DFT results

PBEsol on HSE06 geometries predicts that yttrium replacing aluminum adjacent to titanium replacing aluminum in 2H-aluminum nitride (charge -1, spin 1, about Cs symmetry, nucleus: Al with 4 N at 1.83 to 1.91 Å, 3.17 Å from the atom with the most spin, mean of 2 alike) has a ²⁷Al CQ of -3.42 MHz and a spin density integrated over the atom's Voronoi cell of 0.016 electrons.
r²SCAN on HSE06 geometries gives an aluminum vacancy defect adjacent to gallium replacing aluminum in α-alumina (charge -2, spin 1/2, about C1 symmetry, nucleus: Al with 6 O at 1.83 to 1.96 Å, 1.86 Å from the atom with the most spin) a ²⁷Al CQ of -1.78 MHz and a spin density integrated over the atom's Voronoi cell of -0.007 electrons.